Computed values

* Ga2ZnAu2La (space group No. 164): PET-MAD-S 1.6 (machine-learned potential) formation enthalpy -0.58 eV/atom
* (101) InRh2Hf2 surface (space group No. 127), slab thickness = 10.3 Å: HSEsol (remark: doubtful) DOS near EF (about ±0.2 eV) 0.481 states/eV per atom
* Ruddlesden-Popper Fe2Sr3O6: HSE (remark: not the ground state) net magnetization 0.91 Bohr magnetons per atom
* InHf6N (space group No. 148), neutral nitrogen vacancy, cell size N_atoms = 32: GGA-PBEsol DOS near EF (about ±0.4 eV) 0.863 states/eV per atom
* (100) Ni2Fe3 surface (space group No. 53), slab thickness = 8.0 Å: r²SCAN work function Φ 4.79 eV
* Al3W6Nb2Ta (space group No. 71): PET-OMAD-S (machine-learned potential) (remark: doubtful: it relaxed to a cell whose proportions differ from the given one's by over 8%) average volume per atom 15.9 Å³ per atom
* Ca2ZnGa6 (space group C2/m), neutral Ga-on-Zn antisite, 36-atom cell, from the pure elements: PET-MAD-S 1.6 (machine-learned potential) energy of formation 0.06 eV
* Ba3MnSn2O9 (space group P-3m1), neutral Sn vacancy, 30-atom cell, from the pure elements: SOGGA (remark: doubtful: it includes the strain energy of another functional's geometry) energy of formation 8.01 eV
* WSTe (space group No. 44), nanosheet, thickness 1 layer: r²SCAN valence band maximum below the vacuum level 5.12 eV
* NiPtHf2Si2 (space group No. 160), silver-on-platinum substitution, 1 in every 4 substituted: MS-B86bl (remark: doubtful: it includes the strain energy of another functional's geometry) substitutional energy 3.40 eV
* AlAuTi, (11-20)-oriented film, thickness of about 9 Å, with substitution of the outermost Al by In: DFT-LDA work function Φ 4.77 eV
* ScYN2 (space group No. 25), neutral scandium vacancy (site 2 of 4), cell size N_atoms = 32: r2SCAN+D3(BJ)-ATM (remark: doubtful: the moment doesn't fit the electron count, so bands are partly filled on this k-mesh) net spin magnetisation per cell 2.172 μ_B, maximum atom-resolved spin moment 0.322 μ_B